Simulation summary

compound & symmetry & system & theory & remark & result & observed \\
\hline
Au$_4$B & R$\bar{3}$m, no. 166 & biaxially strained by -2.4% in the (0001) plane, cell otherwise fixed & r2SCAN & - & electronic DOS in a window of about ±0.2 eV centered on the Fermi energy 0.316 states/eV per atom; ΔE vs. the undeformed cell 17.85 meV/atom; direction-averaged in-plane stress σ$_{ip}$ (positive for tension) -7.688 GPa & - \\
Mg4FeSTe4 & I-4 & - & PET-OMat-S (machine-learned potential) & - & bulk elastic modulus 38 GPa & - \\
Sc$_6$SnGeSe$_4$ & C2/m, no. 12 & - & HSEsol & - & calculated band gap 0.00 eV & - \\
Mn2AlZn & P4/mmm & - & HISS & doubtful & stiffness matrix element C44 74.94 GPa; Poisson's ratio (Voigt–Reuss–Hill average) 0.200; longitudinal sound speed in the polycrystalline material 5.412 km s⁻¹; polycrystalline shear wave velocity 3.314 km s⁻¹; Debye temperature from elastic constants 434.7 K & - \\
Zr3NiO & Cmcm & +1% uniaxial strain along [100] & r2SCAN & - & electronic DOS in a window of about ±0.2 eV centered on the Fermi energy 0.672 states/eV per atom; ΔE vs. the undeformed cell 1.079 meV/atom; stress along the uniaxial loading direction (positive for tension) 2.196 GPa & - \\
VCoGe & Pnma, no. 62 & (100) plane strained biaxially by +2% & PBEsol & - & calculated band gap 0.00 eV & - \\
Ba$_2$HgS$_3$ & Pnma, no. 62 & - & HSE06 & - & mass per unit volume 5.537 g/cc; average nearest-neighbor distance ⟨d$_{NN}$⟩ 2.756 Å; cell parameter a 12.16 Å; unit-cell parameter b 4.353 Å; c lattice constant 12.95 Å; mean distance between the mercury site and the 4 closest atoms 2.559 Å & density 5.59 g/cm³ (measured density) \\
CuSiPS & R3m & - & MACE-MPA-0+D3(BJ) (machine-learned potential) & without LO-TO splitting & highest-frequency Γ mode without LO–TO splitting 469 cm^-1 & - \\